Computed values

Calculations on NaCdP (P63/mmc) with DFT-HSE06 yield a formation energy of -0.3 eV atom⁻¹.

Calculations on MoTiSe4 (P-6m2) with rVV10 yield a formation energy of -0.8 eV atom⁻¹.

Calculations on zinc fluorotitanate (Fm-3m) with DFT (LDA) (remark: doubtful: it includes the strain energy of another functional's geometry) yield a formation energy of -3.2 eV atom⁻¹.

Calculations on AgCuCdGeSe4 (I-4) with vdW-DF3-opt1 (remark: doubtful: it includes the strain energy of another functional's geometry) yield a formation energy of -0.3 eV atom⁻¹.

Calculations on VTaSi (P4/nmm) with DFT-PBEsol yield a formation energy of -0.2 eV atom⁻¹.

With DFT-PBEsol, we obtain for La8Se3O (Cm) a formation energy of -1.3 eV atom⁻¹.

Calculations on HfTiNS (P-3m1) with RPA@r2SCAN yield a formation energy of -1.6 eV atom⁻¹.

Calculations on NbTiSi4 (Amm2) with DFT (LDA) (remark: doubtful: it includes the strain energy of another functional's geometry) yield a formation energy of -0.6 eV atom⁻¹.

Calculations on Zr2ZnIn (Pmmm) with DFT-r2SCAN yield a formation energy of -0.3 eV atom⁻¹.

With AM05, we obtain for MgLaNi2Bi2 (P-3m1) a formation energy of -0.4 eV atom⁻¹.

Calculations on HfTi2IrAu2Al3 (Amm2) with optB88-vdW yield a formation energy of -0.7 eV atom⁻¹.

With PET-OMAD-S (machine-learned potential), we obtain for RbCu3SSe (P3m1) a formation energy of -0.4 eV atom⁻¹.